| Compound | Case | Theory | Remark | Result |
|---|---|---|---|---|
| amorphous mixed oxide of indium, gallium and zinc in the atomic proportions 3:2:1 | In atom (with a share of the trapped electrons; neighbours O at 2.11, 2.13 and 2.18 Å; nearest metal In at 2.88 Å; 3.01 Å from the defect) at interstitial H (charge -1; as a hydroxyl; nearest metals Ga at 2.6 Å, In at 2.7 Å, In at 2.8 Å, In at 3.0 Å and In at 3.4 Å) | HSE06 on r2SCAN geometries | such values missed their lab check, which had only other elements; a learned potential made the glass; it may ionize in a larger cell; metals trap two of the electrons, and in HSE06 such forms are almost never as stable as charge +1 | quadrupole coupling constant C_Q of ¹¹⁵In 174 MHz; η<sub>Q</sub> 0.17 |
| amorphous In-Ga oxide (In:Ga = 3:1) | In atom (bonded to 5 O; 3.08 Å from the defect) at interstitial H (charge -1; as a hydroxyl; nearest metals In at 2.5 Å, Ga at 2.7 Å, In at 2.8 Å, In at 2.8 Å and In at 3.1 Å) | r2SCAN | such values missed their lab check, which had only other elements; a learned potential made the glass; metals trap two of the electrons, and in HSE06 such forms are almost never as stable as charge +1; the sign means little, as η is near 1 | quadrupole coupling constant C_Q of ¹¹⁵In 169 MHz; η<sub>Q</sub> 0.99 |
| amorphous In-Ga oxide (In:Ga = 1:2) | In atom (with a share of the trapped electrons; neighbours O at 2.19, 2.19, 2.27, 2.36 and 2.40 Å; nearest metal Ga at 2.74 Å; 2.23 Å from the defect) at an O vacancy holding one H (charge -1; as H on metal; the missing O was bonded to 1 In and 2 Ga; nearest metals Ga at 1.7 Å, Ga at 1.9 Å, In at 2.2 Å, In at 3.2 Å and Ga at 3.5 Å) | HSE06 on r2SCAN geometries | such values missed their lab check, which had only other elements; a learned potential made the glass; the structure isn't a minimum in HSE06; metals trap two of the electrons, and in HSE06 such forms are almost never as stable as charge +1 | quadrupole coupling constant C_Q of ¹¹⁵In -134 MHz; η<sub>Q</sub> 0.57 |
| glassy In<sub>2</sub>O<sub>3</sub> | In atom (neighbours O at 2.10, 2.12, 2.13 and 2.23 Å; H at 1.84 Å; nearest metal In at 3.14 Å; 1.84 Å from the defect) at interstitial H (charge -1; as H on metal; nearest metals In at 1.8 Å, In at 2.0 Å, In at 3.1 Å, In at 3.2 Å and In at 3.2 Å) | LAK on r2SCAN geometries | such values missed their lab check, which had only other elements; a learned potential made the glass; usually not the lowest form at this charge | quadrupole coupling constant C_Q of ¹¹⁵In 267 MHz; η<sub>Q</sub> 0.53 |
| amorphous mixed oxide of indium, gallium and zinc in the atomic proportions 5:1:3 | In atom (bonded to 6 O; 3.60 Å from the defect) at interstitial H (charge -1; as a hydroxyl; nearest metals In at 2.5 Å, In at 2.6 Å, In at 2.6 Å, Ga at 2.7 Å and Zn at 3.0 Å) | LAK on r2SCAN geometries | such values missed their lab check, which had only other elements; a learned potential made the glass; it may ionize in a larger cell; metals trap two of the electrons, and in HSE06 such forms are almost never as stable as charge +1 | quadrupole coupling constant C_Q of ¹¹⁵In -265 MHz |
| a-InZnO (In:Zn = 2:1) | In atom (bonded to 5 O; to 6 O without the defect; 2.54 Å from the defect) at an O vacancy (charge +2; the missing O was bonded to 4 In; nearest metals In at 2.1 Å, In at 2.3 Å, In at 2.5 Å, In at 2.6 Å and In at 3.3 Å) | r2SCAN | such values missed their lab check, which had only other elements; a learned potential made the glass | quadrupole coupling constant C_Q of ¹¹⁵In 276 MHz; η<sub>Q</sub> 0.39 |
| a-InGaO (In:Ga = 2:1) | In atom (bonded to 5 O at 2.08 to 2.18 Å), defect-free, quenched sample 3 | r2SCAN with semicore states | such values missed their lab check, which had only other elements; a learned potential made the glass | quadrupole coupling constant C_Q of ¹¹⁵In 240 MHz |
| amorphous mixed oxide of indium, gallium and zinc in the atomic proportions 3:1:1 | In atom (bonded to 5 O; 3.82 Å from the defect) at an O vacancy (charge +2; the missing O was bonded to 2 In and 2 Zn; nearest metals Zn at 2.1 Å, In at 2.2 Å, In at 2.4 Å, Zn at 3.1 Å and In at 3.8 Å) | r2SCAN | such values missed their lab check, which had only other elements; a learned potential made the glass | quadrupole coupling constant C_Q of ¹¹⁵In 256 MHz; η<sub>Q</sub> 0.48 |